DFT results

* amorphous HfO2 with 6.7 F per nm², ligand transfer F* + AlH(CH3)2 → H* + AlF(CH3)2, which hands H to a top Hf atom (originally bonded to 5 F and 1 O), 1.19 nm² cell: transition-state theory on HSE06-D3(BJ)//r2SCAN+rVV10 (remark: r2SCAN+rVV10 missed its lab check on barriers; a higher saddle may lie on the way; a lower path may exist; one patch of a glass that a learned potential made; the barrier may be largely the molecule's release from another site; the products lie above the transition state; the surface is metastable, as it has a lower form) log10 k<sub>ads</sub>→TS (s⁻¹) at 150 °C, adsorbed state as reactant -4.4, log10 k<sub>ads</sub>→TS (s⁻¹) at 250 °C, adsorbed state as reactant -1.3, log10 k<sub>ads</sub>→TS (s⁻¹) at 350 °C, adsorbed state as reactant 0.8
* amorphous InGaZnO4, O atom (bonded to 2 Ga and 1 Zn; 3.81 Å from the defect) at interstitial H (charge -1; as H on metal; nearest metals In at 1.9 Å, In at 2.2 Å, Ga at 2.6 Å, Ga at 2.6 Å and Zn at 2.8 Å): r2SCAN meta-GGA (remark: such values missed their lab check; a learned potential made the glass; usually not the lowest form at this charge) ¹⁷O C_Q 5.11 MHz, η<sub>Q</sub> 0.70